DFT results

Formula, Space group, System, Theory, Remark, Result
amorphous In-Ga-Zn oxide (In:Ga:Zn = 4:1:1), -, "O atom (bonded to 2 In and 1 Ga; 3.75 Å from the defect) at interstitial H (charge +1; as a hydroxyl; nearest metals In at 2.6 Å, Zn at 2.6 Å, In at 2.7 Å, In at 2.8 Å and Ga at 3.2 Å)", r2SCAN, such values missed their lab check; a learned potential made the glass, ¹⁷O C_Q 5.96 MHz; quadrupolar asymmetry parameter ηQ 0.22
Si in place of one Ti atom 1.0 Å below the Si-terminated C49-TiSi2(021) surface, -, axes a < c < b, BEEF-vdW on rescaled rev-vdW-DF2 geometries, the same calculation in rev-vdW-DF2 missed its lab check on pure metals; the real surface would probably be partly covered by its own adatoms, formation energy of substitutional Si on the Ti site (referenced to the elemental solids) 2.74 eV
ceria (CeO₂), Fm3̄m, zinc at the cerium position (ZnCe), r2SCAN, -, number of unpaired electrons (q = +4) 2; number of unpaired electrons (q = +3) 1; number of unpaired electrons (q = +2) 0.0; number of unpaired electrons (q = +1) 1; number of unpaired electrons (q = 0) 0.0; number of unpaired electrons (q = -2) 0.0
bare RuAl(110), -, "C atom (in C5CrO5; bonded to O and Cr; one of 2 alike) of reacted Cr(CO)6 (split into C5CrO5 (on Al and Ru) and CO (on Al and Ru)), coverage 1.00 per nm²", r2SCAN on r2SCAN+rVV10 geometries, other products may be lower, "Bader atomic charge q(C) in the electronic ground state 0.95 e; Bader charge of C with the core hole (hole charge included) 0.34 e; ΔN_Bader of the adsorbate (core-hole state minus ground state, overestimates charge transfer) 0.93; full span of initial-state C 1s XPS shifts within the set of like atoms (highest − lowest) 0.07 eV"
SiBrI* → SiBr* + I* on the Si-terminated (101̄1) surface of hexagonal MoSi₂, -, -, harmonic transition-state theory on RPBE//rev-vdW-DF2, "the surface itself rearranges; the saddle has no imaginary mode on a rigid slab; the barrier may be too low, as DFT didn't follow the whole path", "log10(k1/s⁻¹), forward step, T = 200 °C 10.3; log10(k1/s⁻¹), forward step, T = 300 °C 10.7; log10(k1/s⁻¹), forward step, T = 400 °C 11.0; common logarithm of the rate constant of the back reaction in s⁻¹ per site, at 300 °C and unit coverages 5.7"
an isolated pair of neutral Se and Y atoms, -, "lowest electronic state found, relative to the separate atoms", scalar-relativistic Hartree-Fock, not checked against measurements, pair potential V(r) at r = 0.3 Å 8449.3 eV; pair potential V(r) at r = 0.35 Å 5719.1 eV; pair potential V(r) at r = 0.4 Å 3954.5 eV; pair potential V(r) at r = 0.45 Å 2842.3 eV; pair potential V(r) at r = 0.5 Å 2118.5 eV; pair potential V(r) at r = 0.6 Å 1139.6 eV
beta-Si₃N₄, -, "carbon–boron defect pair (CN–BSi), charge +1, spin 1/2, on the N site with 3 Si at a mean 1.73 Å, about C1 symmetry, nucleus: C with 1 N at 1.54 Å and 2 Si at 1.88 Å, part of the defect and with the most spin", PBEsol on HSE06 geometries, -, isotropic HFCC for ¹³C 105 MHz; dipolar ¹³C hyperfine coupling constant T (A∥ = a_iso + 2T) 64.5 MHz; Voronoi spin population of the atom 0.674 electrons
"Si(100)-(2×1), with one Br on each dimer atom", -, "etch step (*Si)2(*SiBr)SiBr + Br2(g) → (*Si)2SiBr2 + *SiBr2 (Br2 breaking the Si-Si dimer bond), 1.18 nm² cell", RPBE//r2SCAN+rVV10, "r2SCAN+rVV10 missed its lab check on barriers; a ligand bridges two atoms, which the equation doesn't show; a lower path may exist", barrier height for the reverse reaction -0.10 eV
O on N's site in a stack of monoclinic HfO2(010) between TiN(001) electrodes with 7.5 more O per nm², -, "electrode side of interface 1, 4.4 Å from the interface, 6 Ti neighbours, 9.4×10¹³ /cm²", LAK, one site in one model, "qB(O), the net Bader charge -1.44 e"
gaseous WF5⁺, -, "singlet, cation of: tungsten pentafluoride", ωB97X-D3(BJ), -, shortest center-to-ligand W-F distance 1.779 Å; longest W(center)–F(ligand) distance 1.805 Å; smallest ∠(F–W–F) 90 degrees; maximum F–W–F valence angle 180 degrees
low-cristobalite SiO₂(101) with 4.9 single silanol groups per square nanometre, -, "reaction O-Mo(NtBu)2(NMe2)* + H → O-Mo(NtBu)2(NMeCH2)* + H2 (hydrogen abstraction by a radical; following O-H* + Mo(NtBu)2(NMe2)2 → O-Mo(NtBu)2(NMe2)* + HNMe2; the grafted Mo is bonded to one O of the surface), surface cell area 1.63 nm²", HSE06-D3(BJ)//r2SCAN+rVV10, not checked against measurements, "adsorption energy before reaction (negative if bound) 0.05 eV; ΔE_rxn from the separated reactants to the separated products -0.64 eV; pre-desorption reaction energy, from separated reactants to adsorbed products -0.71 eV; desorption energy of the gaseous product 0.07 eV"
amorphous phase of In-Ga-Zn-O with 1:3:2 cation stoichiometry, -, "O atom (bonded to 2 In and 1 Ga; 3.17 Å from the defect) at interstitial H (charge +1; as a hydroxyl; nearest metals Zn at 2.5 Å, In at 2.7 Å, Zn at 2.8 Å, Ga at 3.0 Å and Zn at 3.0 Å)", LAK on r2SCAN geometries, such values missed their lab check; a learned potential made the glass, ¹⁷O C_Q 3.86 MHz